DFT results

formula	space group	case	theory	remark	result
cubic Mo	Im-3m	isolated 0.67 nm thick (110) slab, 3 ML thick	RPBE on rescaled r2SCAN geometries	not checked against measurements	excess energy over the bulk crystal (0 K) 0.809 eV/atom; excess energy per nominal surface area (0 K) 2.73 J/m²
alpha-cristobalite SiO2(101) with a surface Cl concentration of 4.9 atoms nm⁻²	-	reaction Cl* + BuSH → SBu* + HCl (BuSH = butanethiol), 1.63 nm² supercell	rev-vdW-DF2//r2SCAN+rVV10	not checked against measurements	reaction energy (from the separated reactants to the adsorbed products) -0.10 eV; reaction energy (from the separated reactants to the separated products) 0.20 eV; desorption energy of the gaseous product 0.31 eV
SiFI3 adsorbed on tetragonal MoSi2(110) with mixed Mo/Si termination	-	-	detailed balance with unit sticking on r2SCAN+rVV10//rev-vdW-DF2	the same calculation in rev-vdW-DF2 missed its lab check on binding energies	log10 of the desorption rate constant in s⁻¹ (200 °C) -14.0; log10 of the desorption rate constant in s⁻¹ (300 °C) -8.6; log10 of the desorption rate constant in s⁻¹ (400 °C) -4.8
Si(110), with one H on each top Si atom	-	reaction Si-H* + BuSH → Si-SBu* + H2 (BuSH = butanethiol), 1.25 nm² cell	HSE06-D3(BJ)//r2SCAN+rVV10	not checked against measurements	reaction energy (from the separated reactants to the adsorbed products) -0.84 eV; reaction energy (from the separated reactants to the separated products) -0.78 eV; desorption energy of the gaseous product 0.06 eV
Rh_4/θ-TaN(0001)-Ta (clean surface, Ta-terminated)	-	unreacted adsorbed state	RPBE	the same calculation in r2SCAN+rVV10 missed its lab check; a larger cell may hold a lower, longer shape	energy of the heaped or upright form less the flat-lying form 3.58 eV
Al-substituted wurtzite Ga0.75Sc0.25N (25% cation-site substitution)	-	relaxed lattice parameters and positions (zero stress), one Ga24Sc12Al12N48 SQS, no configurational averaging	r2SCAN+rVV10	-	volume per cation site 23.48 Å³; c/a ratio 1.577; mean internal parameter u 0.3860
isolated neutral Rh–W atom pair	-	lowest-energy electronic solution found, head-on encounter, energy as ECM	scalar-relativistic PBE0	not checked against measurements; lacks spin-orbit coupling, which matters here	distance of closest approach (at 1 eV) 1.717 Å; distance of closest approach (at 3 eV) 1.662 Å; distance of closest approach (at 10 eV) 1.542 Å; distance of closest approach (at 30 eV) 1.378 Å; distance of closest approach (at 100 eV) 1.159 Å
*SiH3N(C(CH3)(NCH3))(CH3) → *Me-amd + *SiH3 over Ru(10-15)	-	Me-amd: N,N'-dimethylacetamidinate	harmonic transition-state theory on optB88-vdW//rev-vdW-DF2	the same calculation in rev-vdW-DF2 missed its lab check on barriers; it probably has a faster way to split; further bonds break past the saddle	log10 of the forward rate constant in s⁻¹ (200 °C) 4.7; log10 of the forward rate constant in s⁻¹ (300 °C) 6.2; log10 of the forward rate constant in s⁻¹ (400 °C) 7.3; log10 of the backward rate constant in s⁻¹ (300 °C, per site at unit coverages) 2.0; log10 of the reaction probability per collision from the gas (300 °C) 0.0
Sr-site-substituted SrTiO3 in the perovskite structure (1 Ba per 4 f.u.)	-	(110)-oriented film under +2% biaxial strain, space group Pm, pseudocubic axes with a ≤ b	PBEsol on r2SCAN+rVV10 geometries	this method missed its lab check; for one orientation of the dopants	optical permittivity along a 5.97; optical permittivity along b 5.97; optical permittivity along c 5.67
the reaction Al(Me-amd)Cl* → Al(Me-amd)* + Cl* on Al/Co-terminated CoAl(110)	-	Me-amd: N,N'-dimethylacetamidinate	harmonic transition-state theory on optB88-vdW//rev-vdW-DF2	the same calculation in rev-vdW-DF2 missed its lab check on barriers	log10 of the forward rate constant in s⁻¹ (200 °C) 10.7; log10 of the forward rate constant in s⁻¹ (300 °C) 11.1; log10 of the forward rate constant in s⁻¹ (400 °C) 11.4; log10 of the backward rate constant in s⁻¹ (300 °C, per site at unit coverages) 10.5
ZnO	-	C_O center, charge 0, spin 1, about C1 symmetry, nucleus: O with 4 Zn at 1.97 to 2.00 Å, 3.18 Å from the atom with the most spin, mean of 2 alike	PBEsol on HSE06 geometries	-	isotropic ¹⁷O hyperfine coupling a -9.87 MHz; axial ¹⁷O hyperfine coupling b (A∥ = a + 2b) -3.93 MHz; net spin on the atom (in its Voronoi cell) 0.049 electrons
clean Pt(111) surface	-	reaction [C4H9S]* + HfCl4 → Cl* + [C4H9S]HfCl3 at a full inhibitor layer of butanethiol (bound by BuSH → C4H9S* + ½ H2; 5.4 per nm²), less one molecule per cell,, 1.67 nm² supercell	optB88-vdW//r2SCAN+rVV10	not checked against measurements	reaction energy (from the separated reactants to the separated products) 0.89 eV
low-density amorphous InGaZnO4 (4.75 g/cm³)	-	In atom (neighbours O at 2.04, 2.07, 2.14, 2.16 and 2.23 Å; nearest metal Ga at 2.98 Å), quenched, defect-free, sample ID 8	HSE06 ΔSCF on r2SCAN geometries	not checked against measurements; a learned potential made the glass	core-level In 3d binding-energy shift (relative to its element's mean in the defect-free film) -0.15 eV
cubic TiN	Fm-3m	(113) facet, unreconstructed, vicinal to N-terminated (111), most stable step-edge termination (PBEsol, mid-range chemical potentials), lowest-coordinated atom 3-fold N, deficit of 0.33 N atoms per period relative to bulk plus terraces	r2SCAN+rVV10 on rescaled PBEsol geometries	not checked against measurements	surface energy (chemical potentials midway between the pure elements' limits) 2.65 J/m²
AlN	-	P_N center, charge +3, spin 1/2, about C1 symmetry, nucleus: Al with 3 N at 1.83 to 1.85 Å and 1 P at 2.51 Å, 2.51 Å from the atom with the most spin	HSE06	a lower, rearranged state exists	quadrupole coupling eQVzz/h of ²⁷Al 21.7 MHz; field-gradient asymmetry η 0.18; net spin on the atom (in its Voronoi cell) 0.061 electrons; net p spin on the atom (in its PAW sphere) 0.014 electrons; net d spin on the atom (in its PAW sphere) 0.009 electrons
monoclinic ZrO2	P21/c	N on O's site, charge -1, on the O site with 4 Zr at 2.15 to 2.27 Å	r²SCAN	such values missed their lab check, which had only other elements	initial-state Zr 3d binding-energy shift from the perfect crystal (mean over 2 atoms 2.1 Å from the defect's centre) -0.52 eV; initial-state Zr 3d binding-energy shift from the perfect crystal (one atom 2.2 Å from the defect's centre, the lower in value of 2 sorts there) -0.47 eV; initial-state Zr 3d binding-energy shift from the perfect crystal (one atom 2.2 Å from the defect's centre, the higher in value of 2 sorts there) -0.37 eV; initial-state Zr 3d binding-energy shift from the perfect crystal (one atom 4.5 Å from the defect's centre) -0.25 eV